Within r2SCAN meta-GGA, ErCu2Ga2 [P4/nmm, no. 129] is found to have a color coordinate difference a* − b* of -3.8. holmium stannate [Fd-3m, no. 227] was studied in r2SCANh, where its ion-clamped dielectric constant equals 3.84, its wavenumber of the lowest optical phonon at the Γ point equals 60 cm^-1 and its wavenumber of the highest vibrational mode at the Brillouin zone center with TO–LO splitting equals 771 cm^-1. CrV2Te4 [C2/m, no. 12] was studied in Meep, on r2SCAN, where its polarization extinction ratio (PER) of the wire grid at 193 nm equals 23.0 dB and its 193 nm transmittance as a wire-grid polarizer equals 28 %. Cd3MnTe4 [Pmm2, no. 25] was studied in r2SCAN, with PBEsol+U's ε∞, where its ε(0) equals 11.3. Rb3TbI6 [C2] was studied in r2SCAN+rVV10, where its ρ_calc equals 3.83 g/cc and its energy above the convex hull of competing phases equals 52 meV atom⁻¹. the MgZnSnO4(101) surface [Imma, no. 74] was studied in r2SCAN meta-GGA, where its surface energy σ equals 1.33 J m⁻². Within r2SCAN meta-GGA, Ti2NbCo3 [Imma] is found to have a largest site-resolved magnetic moment of 1.52 Bohr magnetons, a saturation magnetization of 0.53 T, a magnitude of the spin polarization at the Fermi level of 58 % and an energy advantage of parallel spin alignment over the best alternative arrangement of 74 meV per magnetic atom. TiSn9O20 [C2/m, no. 12] was studied in evGW0, where its computed bandgap energy equals 3.86 eV. Cd11In [I4_1/amd, no. 141] was studied in r2SCAN meta-GGA, where its net magnetic moment μ equals 0.00 Bohr magnetons per atom. PrAlGe [I41md] (gap: HSE06) was studied in an index that was given by hand (remark: with an index that was given by hand), where its mask-induced best-focus difference between two pitches equals 14.9 nm, its thickness for OD 3 at 193 nm equals 68 nm, its image contrast of the mask's dense lines equals 93.8 %, its optical constant n of the film at a wavelength of 193 nm equals 0.90 and its film extinction coefficient at 193 nm equals 1.67. Within r2SCAN meta-GGA, the HfCuGeAs(112) surface [P4/nmm, no. 129] is found to have a surface energy σ of 1.23 J m⁻². lanarkite-type Pb2O(SeO4) was studied in r2SCAN meta-GGA, where its mean atomic volume equals 16.6 Å³/atom. Within r2SCAN meta-GGA, the Ca2Au6Si(111) surface [Fm-3m, no. 225] (remark: perhaps lowered by a distortion) is found to have a surface energy σ of 0.68 J m⁻². SrMo2O2(P2O7)2 [P2_1/c, no. 14] was studied in Boltzmann equation in the hybrid HSE06, where its ratio of coherences' conductivity κ_C to total lattice thermal conductivity at 300 K (Boltzmann equation, HSE06) equals 19.78 % and its mean relative phonon linewidth at 300 K (BTE, HSE06) equals 1.98 %. ZnAlPS [Pmn21] (temperature: 300) was studied in Boltzmann equation in the hybrid HSE06, where its average lattice thermal conductivity at 300 K (HSE06) equals 17.33 W/m·K, its smallest principal value of the HSE06 BTE lattice thermal conductivity tensor at 300 K equals 15.31 W/m·K, its lattice thermal conductivity anisotropy ratio κ_max/κ_min at 300 K (BTE, HSE06) equals 1.22, its average frequency-normalised phonon broadening at 300 K at the HSE06 level equals 1.0 % and its ratio of coherences' conductivity κ_C to total lattice thermal conductivity at 300 K (Boltzmann equation, HSE06) equals 0.50 %. Within r2SCAN+rVV10, SrBi2O6 [P-31m, no. 162] is found to have an enthalpy of formation of -1.55 eV atom⁻¹.